DFT results

Crystal & Case & Method & Remark & Result \\
\hline
low-density a-InGaZnO4 (ρ = 5.24 g/cm³) & Ga atom (bonded to 4 O; 3.03 Å from the defect) at an O vacancy (charge 0; the missing O was bonded to 1 Ga and 2 Zn; nearest metals Ga at 1.6 Å, Zn at 1.7 Å, Zn at 2.1 Å, Zn at 2.9 Å and Ga at 3.0 Å) & r2SCAN & such values missed their lab check; a learned potential made the glass; includes a lasting rearrangement of the glass; the sign means little, as η is near 1 & C_Q (e²qQ/h) of ⁷¹Ga 14.7 MHz; η (EFG) 0.90 \\
metal-insulator-metal stack (monoclinic HfO2(010), W(110) electrodes, O excess of 5.6 atoms/nm²) & O atom (bonded to 1 Hf at 2.11 Å and 3 W at 2.12 to 2.18 Å; 2.8 Å from the defect's centre; 1.2 Å outside the electrode's outer plane) at a W vacancy (in the electrode's outer plane) in a stack & r2SCAN ΔSCF & atoms' shifts narrowly missed their lab check; one small model of the interface; the shift's zero is unsure by a few tenths of an eV & O 1s binding energy shift referenced to the average in defect-free monoclinic HfO2(010) at 3–5.5 Å from the metal 0.78 eV \\
gaseous CH3C(CH2)OH & 10 Pa diluted in 100 Pa N2 & unimolecular rate theory on ωB97M(2)//PBE0-D3(BJ) & the same calculation in ωB97M-V missed its lab check on main-group rates; faster routes may be missing & upper bound on the total one-step unimolecular decomposition rate constant, as log10(k/s⁻¹), at 100 °C -32.2; upper bound on the total one-step unimolecular decomposition rate constant, as log10(k/s⁻¹), at 200 °C -21.9; upper bound on the total one-step unimolecular decomposition rate constant, as log10(k/s⁻¹), at 300 °C -15.1; upper bound on the total one-step unimolecular decomposition rate constant, as log10(k/s⁻¹), at 400 °C -10.3; temperature at which the maximum estimate of the total one-step unimolecular dissociation rate reaches 0.01 s⁻¹ 695 °C \\
Al-doped rutile TiO2 with 2 Al replacing Ti and 1 O vacancy per 8 formula units & (001) epilayer, -2% biaxial strain, most stable atomic arrangement identified, sp. gr. Cm, ideal rutile crystal axes chosen so that a ≤ b & LDA & not checked against measurements & unit cell parameter a 4.414 Å; b-axis lattice constant 4.414 Å; lattice parameter c 2.970 Å; V/f.u. 28.93 Å^3; maximum lattice angle deviation from 90° 1.7 deg \\
amorphous SiO2 with 4.1 OH per nm², carrying the product of O-H* + Mo(NtBu)2(NMe2)2 → O-Mo(NtBu)2(NMe2)* + HNMe2 & H2 adsorbed, 1.45 nm² cell, gas at 10 Pa & transition-state theory on ωB97M-V//r2SCAN+rVV10 & not checked against measurements; one patch of a glass that a learned potential made; the slab has a lower form & log10(θ) at adsorption-desorption equilibrium for the intact molecule, 250 °C, reactions ignored -7.4 \\
S-segregated Rh(111)/Ti(0001) coincidence interface & substituting on the most open Rh site, one solute atom per 1.00 nm², matched at 16:13 surface cells, rotated by 13.9°, Ti strained by 1.6% and 1.6% & r2SCAN & not checked against measurements; an idealized interface, with no sites tried inside the Ti; a lower, rearranged form isn't counted & segregation energy relative to a substitutional site in bulk Rh (negative = favorable segregation) -0.35 eV \\
hydrogen loss from adsorbed SiH4 (SiH4* → SiH3* + H*) on the Si-terminated C54-TiSi2(111) slab carrying 4.4 preadsorbed CH3CH(CH3)O/nm² & 1.36 nm² of surface per periodic cell & harmonic transition-state theory on optB88-vdW//rev-vdW-DF2 & the same calculation in rev-vdW-DF2 missed its lab check on clean surfaces' barriers; the layer has a lower arrangement that the search missed; the surface itself rearranges; counts from the reactant's rearranged layer; the top may be too high, as its layer is in a higher form than the reactant's; the search may have missed a lower arrangement of the layer & log10(reaction probability per collision from the gas) at 300 °C, site blocking by the layer ignored -9.0 \\
fluorite CaF2 & vanadium at the Ca position & HSE06 & this method missed its lab check & lowest charge state that is stable -1 e \\